Simulation summary

| Formula | Space group | Case | Theory | Remark | Result |
|---|---|---|---|---|---|
| Li2AgSn | F-43m | - | DFT-PBEsol | not checked against measurements | ρλ at constant λ 11.9 ×10⁻¹⁶ Ω m² |
| amorphous Al₂O₃ (7.2 OH/nm²) after the reaction O-H* + Ru(PhEt)(Et-chd) → O-Ru(PhEt)(Et-chd·H)* | - | reaction Ru(PhEt)(Et-chd·H)* + H2 → RuH(PhEt)(Et-chd·H)* + H* (with that H on an atom that held the fragment), supercell area of 1.11 nm² | HSE06-D3(BJ)//r2SCAN+rVV10 | not checked against measurements; a lower path may exist; one patch of a glass that a learned potential made; the reference surface relaxed to a lower form; the slab has a lower form; the surface rearranged as it relaxed | ETS relative to the separated reactants 0.67 eV |
| electron-attachment-induced cleavage of vapor-phase MoHCl₂ into neutral MoCl₂ and the atomic hydrogen anion | - | - | r2SCAN-D4//ωB97X-D3(BJ) | not checked against measurements | thermodynamic threshold (T = 0 K) 1.81 eV |
| cubic diamond (C) | - | Al_{C}-V_{C} complex, lowest formation energy configuration for each q | DFT-r2SCAN | - | min eig(Pij), elastic dipole tensor, q = -1, EF − E_VBM = 0 (positive for expansion) -10.8 eV; elastic dipole P_mid (intermediate eigenvalue, positive for outward expansion of the crystal), charge -1, EF = VBM 25.5 eV; highest principal component of the elastic dipole tensor, P_max (charge state -1, Fermi level at the valence band maximum, positive for expansion of the host) 25.5 eV |